Calculated properties

r²SCAN predicts that NaNpW2O8 (I-4) has an electron density of states mass of 2.3 m_e, an effective density of conduction states at 300 K of 8.7e+19 per cm³, a distance to the next conduction band of its spin of 0.11 eV, a hole mass of 25 m_e, a hole density of states mass of 16 m_e and an effective density of valence states at 300 K of 1.7e+21 per cm³.